Calculated properties

Task: estimate the PBEsol+DMFT result for a neutral N monovacancy (next to 6 Zr) in hafnium zirconium vanadium nitride (HfZr2V2N5) in R-3m (40-site supercell).
Answer: largest lasting moment of a d shell in the paramagnet 1.845 μB and largest instantaneous moment of a d shell 2.372 μB

Q: What does PBEsol+DMFT give for Fe5Pd7 in C2/m?
A: The largest lasting moment of a d shell in the paramagnet is 2.920 μB and the largest instantaneous moment of a d shell is 3.024 μB.

Q: What does PBEsol+DMFT give for the V-Fe-Ir-Rh compound VFeIrRh in I-4m2?
A: The largest lasting moment of a d shell in the paramagnet is 1.560 μB and the largest instantaneous moment of a d shell is 2.272 μB.

Task: estimate the PBEsol+DMFT result for substitutional Mn on the Mg site in monoclinic magnesium tungstate (on 1 of 4 sublattice sites).
Answer: largest lasting moment of a d shell in the paramagnet 4.761 μB and largest instantaneous moment of a d shell 4.787 μB

Q: What does PBEsol+DMFT give for V2Si2O7 in Fd-3m?
A: The largest lasting moment of a d shell in the paramagnet is 1.981 μB and the largest instantaneous moment of a d shell is 2.158 μB.

Task: estimate the PBEsol+DMFT result for Al substituting for Si in Co7Si in Fm-3m (1 in 4).
Answer: largest lasting moment of a d shell in the paramagnet 0.597 μB and largest instantaneous moment of a d shell 1.574 μB

Q: What does PBEsol+DMFT give for Zn substituting for Ni (site 3 of 5) in Ni12Sn3Bi in P4/mmm (8.33% Zn)?
A: The largest lasting moment of a d shell in the paramagnet is 0.106 μB and the largest instantaneous moment of a d shell is 0.996 μB.

Task: estimate the PBEsol+DMFT result for a neutral Co monovacancy (site 1 of 2) in Mg-Co-Zn compound MgCo6Zn6 in Immm (26-site supercell).
Answer: largest lasting moment of a d shell in the paramagnet 0.911 μB and largest instantaneous moment of a d shell 1.559 μB

Task: estimate the PBEsol+DMFT result for substitutional Cu on the Co site (next to 8 Co and 4 Ir) in Ir-Co compound Ir3Co5 in I4/mmm (on 1 of 20 sublattice sites).
Answer: largest lasting moment of a d shell in the paramagnet 0.877 μB and largest instantaneous moment of a d shell 1.684 μB

Task: estimate the PBEsol+DMFT result for the Co-Pd-Ni compound Co4PdNi in P3m1.
Answer: largest lasting moment of a d shell in the paramagnet 1.053 μB, largest instantaneous moment of a d shell 1.703 μB and mass enhancement of the quasiparticles 2.293

Task: estimate the PBEsol+DMFT result for MnFe3Co2SnSi in P-4m2.
Answer: largest lasting moment of a d shell in the paramagnet 2.838 μB and largest instantaneous moment of a d shell 3.150 μB

Task: estimate the PBEsol+DMFT result for hexagonal zinc metatitanate.
Answer: largest lasting moment of a d shell in the paramagnet 0.000 μB and largest instantaneous moment of a d shell 1.173 μB

Q: What does PBEsol+DMFT give for C substituting for N in Ti2InN in R3m (1 in 7)?
A: The largest lasting moment of a d shell in the paramagnet is 0.129 μB and the largest instantaneous moment of a d shell is 1.569 μB.

Q: What does PBEsol+DMFT give for the Fe-Co-Ni-Al compound FeCoNiAl in F-43m?
A: The largest lasting moment of a d shell in the paramagnet is 2.504 μB and the largest instantaneous moment of a d shell is 2.719 μB.

Task: estimate the PBEsol+DMFT result for the V-Mn-Fe-Ga compound VMnFeGa in F-43m.
Answer: largest lasting moment of a d shell in the paramagnet 1.320 μB, largest instantaneous moment of a d shell 2.394 μB and mass enhancement of the quasiparticles 2.141

Task: estimate the PBEsol+DMFT result for Pd2CuIn in P4/mmm.
Answer: largest lasting moment of a d shell in the paramagnet 0.008 μB and largest instantaneous moment of a d shell 0.652 μB

Q: What does PBEsol+DMFT give for the Ta-Mn-Pt compound TaMnPt2 in I4/mmm?
A: The largest lasting moment of a d shell in the paramagnet is 2.870 μB and the largest instantaneous moment of a d shell is 3.189 μB.

Task: estimate the PBEsol+DMFT result for the Ta-Ir-Pd compound Ta10IrPd in P-1.
Answer: largest lasting moment of a d shell in the paramagnet 0.031 μB, largest instantaneous moment of a d shell 0.870 μB and mass enhancement of the quasiparticles 1.003

Q: What does PBEsol+DMFT give for substitutional Fe on the vanadium site (next to 6 Se) in Mo2V2S3Se5 in P3m1 (on 1 of 6 sublattice sites)?
A: The largest lasting moment of a d shell in the paramagnet is 0.551 μB and the largest instantaneous moment of a d shell is 1.831 μB.

Q: What does PBEsol+DMFT give for zincblende iron mononitride in F-43m?
A: The largest lasting moment of a d shell in the paramagnet is 0.286 μB, the largest instantaneous moment of a d shell is 1.826 μB and the mass enhancement of the quasiparticles is 1.415.

Task: estimate the PBEsol+DMFT result for the (100) surface of Nb4CrN5 in I4/m (6.9 Å film).
Answer: largest lasting moment of a d shell in the paramagnet 3.603 μB and largest instantaneous moment of a d shell 3.768 μB

Task: estimate the PBEsol+DMFT result for manganese rhodium antimonide (MnRh2Sb) in I4/mmm.
Answer: largest lasting moment of a d shell in the paramagnet 3.822 μB and largest instantaneous moment of a d shell 3.929 μB

Q: What does PBEsol+DMFT give for sodium lanthanum ruthenium oxide (Na2LaRuO6) in I4/mmm?
A: The largest lasting moment of a d shell in the paramagnet is 0.454 μB, the largest instantaneous moment of a d shell is 1.753 μB and the mass enhancement of the quasiparticles is 1.243.

Q: What does PBEsol+DMFT give for the (001) surface of magnesium cobalt germanide (MgCo4Ge6) in I-42m (4.3 Å thin film)?
A: The largest lasting moment of a d shell in the paramagnet is 0.300 μB, the largest instantaneous moment of a d shell is 1.385 μB and the mass enhancement of the quasiparticles is 1.425.